First-principles data

NiSc2Zn (Cmmm)
functional: HSE06
calculated band gap: 0.00 eV

KBa2InBr6 (R3)
functional: B1WC
calculated band gap: 4.56 eV

BiCsS2 (R3m)
functional: mBJ
calculated band gap: 1.92 eV
observed: BiCsS2 (β, CsSbS2 type, P21/c): band gap 1.43 eV

ordered Sn0.5Ge0.2Si0.3 (R3m), at p = 2 GPa
functional: r2SCAN
calculated band gap: 0.00 eV

ScTiW (Imma)
functional: HISS
calculated band gap: 0.00 eV

ordered Ti2As0.5Sb0.5Bi (P2/m)
functional: PBEsol
calculated band gap: 0.00 eV

CdCl3Li (Pm-3m)
functional: HSE06@PBE
calculated band gap: 3.12 eV

BiLa4Pb3Zr4 (I4mm)
functional: HSE06
calculated band gap: 0.00 eV

Zr3C2N (I4/mmm)
functional: HISS
calculated band gap: 0.00 eV

Y2HfP3 (I4/mmm)
functional: HISS
calculated band gap: 0.00 eV

Hf2MoSe8Zr (C2/m)
functional: HSE06
remark: not the ground state
calculated band gap: 0.00 eV

ordered Rb2S0.5Te0.5 (R-3m)
functional: HSE06
calculated band gap: 2.58 eV

S3Se3SnZr2 (P3m1)
functional: rVV10
calculated band gap: 0.16 eV

BrCl (Cmcm), -1% biaxial strain in the (100) plane
functional: HSE06+D3
calculated band gap: 3.22 eV

MgPbSn2Te4 (P2/m)
functional: SCAN
calculated band gap: 0.00 eV

BaSrAs2 (P-6m2), on the lattice of BaCaAs2
functional: PBEsol
calculated band gap: 0.00 eV

2H-AlCuO2
functional: LDA (VWN)
calculated band gap: 1.97 eV

Pt5Ta (C2/m)
functional: LDA
calculated band gap: 0.00 eV

HfO2Sc (P63/mmc)
functional: OFR2
calculated band gap: 0.00 eV

F2LaS2Sb (Pmn21)
functional: DD-r²SCANH
calculated band gap: 3.04 eV

N5Ta3Ti2 (P-6m2)
functional: HSE06
calculated band gap: 0.00 eV

CuGaTi4 (I422)
functional: PBEsol+DMFT
calculated band gap: 0.00 eV

AlCsSe3 (Cc)
functional: HSE06
calculated band gap: 2.84 eV

MgP2Sn (I-42d)
functional: vdW-DF-cx
calculated band gap: 1.22 eV